Cr₄MnVO₈ [F4̄3m]
functional: GGA-PBEsol
remark: not the ground state; doubtful
mean distance from V to its 4 nearest neighbours: 1.951 Å